Simulation summary

Formula & System & Method & Remark & Result \\
\hline
amorphous gallium zinc oxide with an atomic Ga:Zn ratio of 5:1 & O atom (bonded to 2 Ga and 1 Zn; 3.13 Å from the defect) at an O vacancy (charge 0; the missing O was bonded to 3 Ga; nearest metals Ga at 1.5 Å, Ga at 1.5 Å, Ga at 2.4 Å, Ga at 2.9 Å and Ga at 3.3 Å) & LAK on r²SCAN geometries & such values missed their lab check; a learned potential made the glass & quadrupole coupling C_Q of ¹⁷O 6.09 MHz \\
a-InGaZnO (In:Ga:Zn = 2:3:1) & O atom (bonded to 1 In and 2 Ga at 1.88 to 2.21 Å), sample 3, generated by quenching, no defect introduced & HSE06 on r²SCAN geometries & such values missed their lab check; a learned potential made the glass & quadrupole coupling C_Q of ¹⁷O 4.00 MHz \\
amorphous gallium zinc oxide with an atomic Ga:Zn ratio of 1:1 & O atom (bonded to 2 Ga and 2 Zn; 3.02 Å from the defect) at an O vacancy (charge +2; the missing O was bonded to 4 Zn; nearest metals Zn at 2.3 Å, Zn at 2.5 Å, Zn at 2.7 Å, Zn at 2.7 Å and Ga at 3.3 Å) & HSE06 on r²SCAN geometries & such values missed their lab check; a learned potential made the glass & quadrupole coupling C_Q of ¹⁷O 2.77 MHz \\
a-InGaZnO (In:Ga:Zn = 1:1:2) & O atom (bonded to 1 In, 1 Ga and 1 Zn; 3.81 Å from the defect) at interstitial H (charge -1; as a hydroxyl; nearest metals Zn at 2.4 Å, Zn at 2.5 Å, Zn at 2.5 Å, Ga at 2.5 Å and Zn at 2.9 Å) & HSE06 on r²SCAN geometries & such values missed their lab check; a learned potential made the glass; it may ionize in a larger cell; metals trap two of the electrons, and in HSE06 such forms are almost never as stable as charge +1 & quadrupole coupling C_Q of ¹⁷O 4.54 MHz \\
amorphous In-Ga oxide (In:Ga = 1:2) & O atom (bonded to 2 In and 2 Ga; 2.64 Å from the defect) at an O vacancy (charge +2; the missing O was bonded to 3 Ga; nearest metals Ga at 1.8 Å, Ga at 2.1 Å, Ga at 2.8 Å, In at 3.1 Å and Ga at 3.5 Å) & HSE06 on r²SCAN geometries & such values missed their lab check; a learned potential made the glass & quadrupole coupling C_Q of ¹⁷O 2.23 MHz \\
amorphous indium gallium oxide with an atomic In:Ga ratio of 3:1 & O atom (bonded to 3 In; 3.92 Å from the defect) at interstitial H (charge -1; as H on metal; nearest metals In at 1.8 Å, In at 1.9 Å, Ga at 2.8 Å, In at 3.1 Å and In at 3.4 Å) & HSE06 on r²SCAN geometries & such values missed their lab check; a learned potential made the glass; usually not the lowest form at this charge & quadrupole coupling C_Q of ¹⁷O 5.45 MHz \\
amorphous indium zinc oxide with an atomic In:Zn ratio of 2:1 & O atom (bonded to 3 In and 1 Zn; 3.81 Å from the defect) at interstitial H (charge -1; as a hydroxyl; nearest metals In at 2.4 Å, In at 2.7 Å, In at 2.7 Å, In at 3.3 Å and In at 3.4 Å) & r2SCAN meta-GGA & such values missed their lab check; a learned potential made the glass; it may ionize in a larger cell; metals trap two of the electrons, and in HSE06 such forms are almost never as stable as charge +1 & quadrupole coupling C_Q of ¹⁷O -2.19 MHz; field-gradient asymmetry η 0.30 \\
a-InGaZnO (In:Ga:Zn = 1:4:1) & O atom (bonded to 2 Ga and 1 Zn; 2.48 Å from the defect) at an O vacancy (charge +2; the missing O was bonded to 2 Ga and 1 Zn; nearest metals Ga at 1.6 Å, Ga at 2.4 Å, Zn at 2.7 Å, Ga at 3.0 Å and Ga at 3.5 Å) & HSE06 on r²SCAN geometries & such values missed their lab check; a learned potential made the glass; includes a lasting rearrangement of the glass & quadrupole coupling C_Q of ¹⁷O 6.62 MHz \\
a-InGaZnO (In:Ga:Zn = 2:1:2) & O atom (bonded to 1 In and 3 Zn; 3.36 Å from the defect) at interstitial H (charge -1; as a hydroxyl; nearest metals Zn at 2.4 Å, Zn at 2.5 Å, In at 2.7 Å, In at 2.9 Å and In at 3.0 Å) & LAK on r²SCAN geometries & such values missed their lab check; a learned potential made the glass; it may ionize in a larger cell; metals trap two of the electrons, and in HSE06 such forms are almost never as stable as charge +1; includes a lasting rearrangement of the glass & quadrupole coupling C_Q of ¹⁷O -2.75 MHz \\
a-InGaZnO (In:Ga:Zn = 2:1:3) & O atom (bonded to 2 Ga and 1 Zn; 3.63 Å from the defect) at an O vacancy (charge +2; the missing O was bonded to 1 Ga and 3 Zn; nearest metals Zn at 2.2 Å, Ga at 2.2 Å, Zn at 2.2 Å, Zn at 2.6 Å and Ga at 3.2 Å) & LAK on r²SCAN geometries & such values missed their lab check; a learned potential made the glass; includes a lasting rearrangement of the glass & quadrupole coupling C_Q of ¹⁷O 4.45 MHz \\
amorphous indium gallium oxide with an atomic In:Ga ratio of 1:1 & O atom (bonded to 1 In and 2 Ga; 3.30 Å from the defect) at an O vacancy with one H 2.5 Å away (charge -1; as H on metal; the missing O was bonded to 3 In; the metals nearest to the vacant site are In at 1.6 Å, In at 1.9 Å, In at 2.2 Å, Ga at 3.2 Å and In at 3.5 Å) & LAK on r²SCAN geometries & such values missed their lab check; a learned potential made the glass; metals trap two of the electrons, and in HSE06 such forms are almost never as stable as charge +1 & quadrupole coupling C_Q of ¹⁷O 5.87 MHz \\
amorphous In-Ga-Zn oxide (In:Ga:Zn = 1:2:1) & O atom (bonded to 2 In and 1 Zn; 1.73 Å from the defect) at interstitial H (charge +1; as a hydroxyl; nearest metals Zn at 2.2 Å, Zn at 2.6 Å, Ga at 2.7 Å, Ga at 2.8 Å and In at 2.9 Å) & LAK on r²SCAN geometries & such values missed their lab check; a learned potential made the glass & quadrupole coupling C_Q of ¹⁷O 4.43 MHz \\